DFT results

We ran r²SCAN+rVV10 on Ni3Te2 (space group P2_1/m, monoclinic) and found that its equilibrium crystal shape (ECS) elongation is 1.15, its ECS flatness is 1.524, its proportion of the equilibrium particle surface occupied by the dominant facet type is 44 %, its mean specific surface energy of the Wulff polyhedron is 0.68 J m-2, its formation energy of a 5 nm nanoparticle is -0.055 eV/atom and its sphericity (Wulff construction) is 0.83. When AlGaAsP (space group I2_12_12_1, orthorhombic) is calculated with DD-RSH-CAM with spin-orbit coupling, the computed DD-RSH-CAM Eg(min. direct) − Eg(fundamental) is 0.05 eV.